Calculated properties

Within PBEsol, Sc,F-codoped t-HfO2 (P42/nmc) with 12.5% Sc on the cation sublattice and 6.25% F on the anion sublattice (stress-free, one quasi-random Hf28Sc4O60F4 cell) (remark: not checked against measurements; the tetragonal cell is distorted, and is tetragonal only on average) is found to have a smallest of the three pseudocubic lattice parameters of 5.047 Å, an intermediate pseudocubic lattice parameter of 5.078 Å and a long-axis lattice parameter of the pseudocubic cell of 5.172 Å.
An O atom (bonded to 2 In and 1 Ga at 1.81 to 2.17 Å) in low-density non-crystalline InGaZnO4 (mass density 5.53 g/cm³) (defect-free, quenched sample 6) was studied in r²SCAN (remark: such values missed their lab check; a learned potential made the glass), where its electric quadrupole coupling constant C_Q of the O-17 nucleus equals 4.88 MHz and its quadrupolar asymmetry equals 0.31.
Within PBE0-D3(BJ)//ωB97X-D3(BJ), the gas-phase dissociative electron attachment e⁻ + CH2(SiMe3)2 → CH2SiMe3 + SiMe3⁻ (parent molecule: bis(trimethylsilyl)methane) (remark: not checked against measurements) is found to have a 0 K thermochemical limit for the reaction of 3.07 eV.
the gas-phase reaction Ta(OMe)5 + H2S → Ta(OMe)4(SH) + MeOH was studied in ωB97M(2)//PBE0-D3(BJ) (remark: not checked against measurements), where its reaction enthalpy change, ΔH_rxn (298 K) equals 19.3 kJ mol⁻¹.
The reaction O-H* + HfCp2Me2 → O-Hf(C5H5)2Me* + CH4 (HfCp2Me2 = bis(cyclopentadienyl)dimethylhafnium) at a full inhibitor layer of (dimethylamino)trimethylsilane (bound by SiMe3(NMe2) + H* → SiC3H9* + C2H7N; 2.5 per nm²), less one molecule per cell, on amorphous HfO2 film surface with an areal OH density of 6.7/nm² (1.19 nm² cell, gas at 10 Pa) was studied in transition-state theory on optB88-vdW//r2SCAN+rVV10 (remark: not checked against measurements; one patch of a glass that a learned potential made; with estimated vibrations), where its activation energy of the reaction from the adsorbed state, from the local Arrhenius slope at 250 °C equals 1.16 eV, its log10(k/s⁻¹) from the adsorbed state at 250 °C equals 0.0, its log10 of the backward rate constant (s⁻¹) at 250 °C equals -6.7 and its log10 of the reaction probability at 250 °C equals -6.5.
a Si dangling bond (backed by three C) with added H near the interface of nitrided SiO2 on the polar faces of 4H-SiC (0.7 Å into the 4H-SiC from interface 1, the Si face, (0001), of 4H-SiC against nitrided SiO2) was studied in HSE06 (remark: one site in one model; a lower structure may be missing; this method missed its lab check), where its binding energy (positive if bound) relative to interstitial H 4.9 Å into the 4H-SiC (Fermi level at the VBM of 4H-SiC) equals 0.66 eV, its binding energy (positive if bound) relative to interstitial H 4.9 Å into the 4H-SiC (Fermi level at mid-gap of 4H-SiC) equals 3.77 eV and its binding energy (positive if bound) relative to interstitial H 4.9 Å into the 4H-SiC (Fermi level at the CBM of 4H-SiC) equals 2.33 eV.
Within r²SCAN, RhNb (Pmma, #51) (r2SCAN structure, axes b < c < a) is found to have a G/A (ballistic) across (111) of 1.03 ×10¹⁵ S/m².
an adlayer of atomic O on Si-terminated C54-TiSi2(111) (1.36 nm² cell) was studied in optB88-vdW//rev-vdW-DF2 (remark: not checked against measurements), where its average formation energy per adsorbate at a coverage of 0.7 nm⁻², relative to gas-phase O2 equals -3.60 eV.
Within transition-state theory on r2SCAN+rVV10, the reaction O-H* + Ru(EtCp)(NC4H4) → O-Ru(EtCp)* + pyrrole (Ru(EtCp)(NC4H4) = (ethylcyclopentadienyl)(pyrrolyl)ruthenium) at a full inhibitor layer of acetic acid (bound by AcOH + OH* → C2H3O2* + H2O; 0.7 per nm²) on methyl-terminated amorphous SiO2 with residual OH (2.8 Si-CH3 and 1.4 OH per nm²), a model of SiOCH (1.45 nm² cell, gas at 10 Pa) (remark: not checked against measurements; no saddle was found; one patch of a glass that a learned potential made; the products lie above the transition state; the slab may have a lower form; with estimated vibrations) is found to have a log10 of the reaction probability at 250 °C of -14.9.
Within r²SCAN, a suspended 0.65 nm diameter [100]-oriented nanowire of Ta (Im-3m, #229) (6 atoms per repeat) (remark: this method missed its lab check on elements' work functions) is found to have an electron work function of 3.71 eV.
Within ωB97M-V//ωB97X-D3(BJ), gaseous Ni(CO)3(PH3) (name: tricarbonyl(phosphine)nickel) (remark: not checked against measurements) is found to have an adiabatic electron affinity EA_ad (anion fragments into a weakly bound complex) of 0.17 eV and a vertical electron detachment energy of the weakly bound anionic fragment complex of 1.09 eV.
Li vacancy in LiAl (Fd-3m) was studied in r²SCAN (remark: this method missed its lab check on diffusion in compounds), where its migration energy equals 0.12 eV.
CH3N_ads → CH3_ads + N_ads on silicon-terminated Mo5Si3(110) was studied in harmonic transition-state theory on r2SCAN+rVV10//rev-vdW-DF2 (remark: the same calculation in rev-vdW-DF2 missed its lab check on barriers), where its log10 of the forward rate constant in s⁻¹ at 200 °C equals -11.2, its log10 of the forward rate constant in s⁻¹ at 300 °C equals -6.8, its log10 of the forward rate constant in s⁻¹ at 400 °C equals -3.8 and its 300 °C reverse rate constant per site at unit coverages, log10(k/s⁻¹) equals -6.5.
Within ωB97M-V/SMD//B3LYP-D4, the intermediate in the aqueous cleavage of the Si-N bond of Si(OH)3-NHCH3 (a cluster model of SiCN) by acid hydrolysis with H3O⁺ (3 further explicit waters, etchant at 1 mol/L, associative path; at this point: adduct) is found to have a Wiberg bond order (WBO) of the silicon–nitrogen bond to the leaving group of 0.45, a charge of the central Si in Knizia's intrinsic atomic orbital scheme of 1.86 e and a q_IAO(leaving N) of -0.62 e.
Within r²SCAN, a regular O atom near the interface of amorphous SiO2 on amorphous InGaZnO4 (model 2) (1.7 Å into the amorphous SiO2 from interface 1, total charge +1, reaction: O-H → H on another O, sought towards the channel's middle) (remark: one path at one site in one model; the start is hardly a minimum; not checked against measurements) is found to have a forward energy barrier of 0.00 eV and a reaction energy, ΔE of -1.12 eV.
Within rev-vdW-DF2, cyclo-CH(CH3)CH2CH2CH2CH2 adsorbed on the Hf/N-terminated HfN(100) surface (remark: the program warned about an electronic state) is found to have a change in zero-point energy upon adsorption of -0.03 eV, a net QTAIM charge on the adsorbate of -0.12 e, an adsorbate-induced work function change, one adsorbate per 1.03 nm² of -0.38 eV and a maximum harmonic vibrational wavenumber of the adsorbate of 2998 cm⁻¹.